DFT results

We ran r2SCAN+rVV10 on a bilayer of BiTeI (Te-Bi-I from the bottom) on BiTeI (I-Bi-Te from the bottom) in AcB BaC stacking (sites lettered from the bottom, anions in capitals) (remark: not checked against measurements) and found that its relative energy with respect to AcB CbA stacking is 94.94 meV per unit cell and its interlayer separation measured between the facing planes of atoms is 4.085 Å. When a bilayer of ZrSSe (S-Zr-Se from the bottom) on ZrSSe (Se-Zr-S from the bottom) in AcB AcB stacking (sites lettered from the bottom, anions in capitals) is calculated with optB86b-vdW (remark: not checked against measurements; sensitive to the choice of valence shells), the relative energy with respect to AcB CbA stacking is -26.93 meV per unit cell and the interlayer separation measured between the facing planes of atoms is 2.930 Å.